DFT results

r2SCAN + T-matrix and Boltzmann transport predicts that Cr incorporated on the Ga sublattice (CrGa) in zinc-blende GaP (defect conc. 1E20/cm3, q = -1, 4 unpaired e⁻, excl. free-carrier scattering) (remark: this method missed its lab check on dopants that give free carriers; the defect's scattering is probably a little low; leaves out scattering by the defect's spin or reorientation; rough, as its electronic state depends on the k-points) has a phonon thermal conductivity at 200 K of 29.6 W m-1 K-1, a phonon thermal conductivity at 400 K of 18.7 W m-1 K-1 and a phonon thermal conductivity at 600 K of 14.1 W m-1 K-1.
HSE06 (partly with r2SCAN force constants) + T-matrix and Boltzmann transport predicts that Ta at an interstitial site (Taᵢ) in 4H-SiC (4H, q = +3, n_def = 1×10²⁰ cm⁻³, without phonon-carrier scattering, isotropic average) (remark: the same calculation in r2SCAN missed its lab check on dopants that give free carriers; the defect's scattering is probably a little low; from a small supercell, whose images affect the defect strongly) has a phonon thermal conductivity at 200 K of 141 W m-1 K-1, a phonon thermal conductivity at 400 K of 83.1 W m-1 K-1 and a phonon thermal conductivity at 600 K of 63.9 W m-1 K-1.
r2SCAN + T-matrix and Boltzmann transport predicts that substitutional W (WC) in C (Fd3̄m) (charge state +2, off-center W, free-carrier scattering neglected, defect concentration 1×10²⁰ cm⁻³) (remark: this method missed its lab check on dopants that give free carriers) has a phonon thermal conductivity at 200 K of 413 W m-1 K-1, a phonon thermal conductivity at 400 K of 310 W m-1 K-1 and a phonon thermal conductivity at 600 K of 300 W m-1 K-1.
PBEsol (partly with r2SCAN force constants) + T-matrix and Boltzmann transport predicts that Ir on Ge's site in diamond-cubic Ge (Fd-3m) (charge -1, no free-carrier scattering, 1e20 defects/cm³) (remark: the same calculation in r2SCAN missed its lab check on dopants that give free carriers; rough, as its electronic state depends on the k-points; the host's gap nearly or wholly closes in this functional; the force constants are rough; sensitive to a small gap between the defect's levels) has a phonon thermal conductivity at 200 K of 20.3 W m-1 K-1, a phonon thermal conductivity at 400 K of 13.7 W m-1 K-1 and a phonon thermal conductivity at 600 K of 10.4 W m-1 K-1.
HSE06 (partly with r2SCAN force constants) + T-matrix and Boltzmann transport predicts that Ti incorporated on the In sublattice (TiIn) in wurtzite InN (direction-averaged, q = +1, n_def = 1e20 cm⁻³, carrier-phonon scattering not included) (remark: the same calculation in r2SCAN missed its lab check on dopants that give free carriers; the defect's scattering is probably a little low; from a small supercell, whose images affect the defect strongly) has a phonon thermal conductivity at 200 K of 113 W m-1 K-1, a phonon thermal conductivity at 400 K of 56.5 W m-1 K-1 and a phonon thermal conductivity at 600 K of 38.1 W m-1 K-1.
r2SCAN + T-matrix and Boltzmann transport gives Al at an interstitial site (Alᵢ) in wurtzite GaN (P6₃mc) (direction-averaged, q = +1, n_def = 1e20 cm⁻³, carrier-phonon scattering not included) (remark: this method missed its lab check on dopants that give free carriers; the defect's scattering is probably a little low) a phonon thermal conductivity at 200 K of 118 W m-1 K-1, a phonon thermal conductivity at 400 K of 69.2 W m-1 K-1 and a phonon thermal conductivity at 600 K of 52.1 W m-1 K-1.
PBEsol (partly with r2SCAN force constants) + T-matrix and Boltzmann transport gives N at an interstitial site (Nᵢ) in zincite (ZnO) (orientation-averaged, defect charge +1, spin moment 2 μ_B, concentration 1·10²⁰ cm⁻³, neglecting scattering by free electrons and holes) (remark: the same calculation in r2SCAN missed its lab check on dopants that give free carriers; the defect's scattering is probably a little low; leaves out scattering by the defect's spin or reorientation; from a small supercell, whose images affect the defect strongly) a phonon thermal conductivity at 200 K of 54.6 W m-1 K-1, a phonon thermal conductivity at 400 K of 25.9 W m-1 K-1 and a phonon thermal conductivity at 600 K of 16.4 W m-1 K-1.
r2SCAN + T-matrix and Boltzmann transport gives interstitial Fe in cubic BAs (F-43m) (charge +1, 3 unpaired electrons, no free-carrier scattering, 1e20 defects/cm³) (remark: this method missed its lab check on dopants that give free carriers; leaves out scattering by the defect's spin or reorientation; rough, as its electronic state depends on the k-points) a phonon thermal conductivity at 200 K of 198 W m-1 K-1, a phonon thermal conductivity at 400 K of 113 W m-1 K-1 and a phonon thermal conductivity at 600 K of 87.7 W m-1 K-1.